Simulation summary

According to rev-vdW-DF2, the reaction SiH2Cl2* → SiHCl2* + H* on Si-terminated MnP-type RhSi(011) (axes b < a < c) precovered with 4.4 PF3 per nm² (lateral cell area: 1.58 nm²) has a silicon-hydrogen distance in the activated complex (bond being broken) of 1.63 angstrom, a TS imaginary mode frequency with a frozen slab (absolute value) of 53 cm-1, a net atomic Bader charges summed over the adsorbate in the transition state of 0.05 e and a ΔE_ZPE‡ for the forward reaction of -0.02 eV. At the rev-vdW-DF2 level, the reaction SiH3CH3* → SiH2CH3* + H* on Ni/Si-terminated NiSi(111) precovered with 1.7 CH2CHCH2 per nm² (1.16 nm² cell) shows a silicon-hydrogen distance in the activated complex (bond being broken) of 2.00 angstrom, a TS imaginary mode frequency with a frozen slab (absolute value) of 210 cm-1, a net atomic Bader charges summed over the adsorbate in the transition state of -0.03 e and a ΔE_ZPE‡ for the forward reaction of -0.04 eV.